Calculated properties

Ga$_6$AlAs$_7$ (I$\bar{4}$m2), P atom occupying an As lattice site (site 4 of 4), substitution level 1/14; DFT (PBEsol); substitution energy: -0.2 eV
GeAs$_2$Te$_4$ (R$\bar{3}$m), C atom occupying an As lattice site, substitution level 1/8; r²SCAN+rVV10 (remark: doubtful: two programs disagree under rev-vdW-DF2); substitution energy: 3.5 eV
HfZr$_5$In$_6$ (Immm), Nb atom occupying a Zr lattice site (site 3 of 3), substitution level 1/15; HSE06 hybrid DFT (remark: doubtful: it includes the strain energy of another functional's geometry); substitution energy: 0.7 eV
BaTiO$_3$ (P2$_1$/m), Cs atom occupying a Ba lattice site, substitution level 1/6; r²SCAN+D3(BJ)-ATM; substitution energy: 5.0 eV
MgB$_4$ (Pnma), N atom occupying a B lattice site (4-fold site), substitution level 1/32; MACE-MPA-0 (machine-learned potential); substitution energy: 0.0 eV
RaSrBr$_4$ (R$\bar{3}$m), Y atom occupying a Sr lattice site, substitution level 1/4; DFT (PBEsol); substitution energy: 2.5 eV
Ag2CuSbSe4 (I-42m), Mg substituting for Ag, 1 in 8; AM05 (remark: doubtful: it includes the strain energy of another functional's geometry); substitution energy: -2.0 eV
GeS$_2$ (P4$_2$/nmc), I atom occupying a S lattice site, substitution level 1/16; rVV10; substitution energy: 1.0 eV
In4Ga3P6As (Imm2), Sb substituting for P (site 6 of 6), 1 in 12; PET-MAD-S 1.6 (machine-learned potential); substitution energy: 0.7 eV
Nb5C4N (R-3m), Se substituting for N, 1 in 4; HSE06 hybrid DFT (remark: doubtful); substitution energy: 2.8 eV
rutile-type RuO$_2$, Mo atom occupying a Ru lattice site, substitution level 1/8; r2SCAN meta-GGA; substitution energy: -2.6 eV
stannite Cu$_2$CdSnSe$_4$, As atom occupying a Se lattice site, substitution level 1/16; r2SCAN meta-GGA; substitution energy: 1.1 eV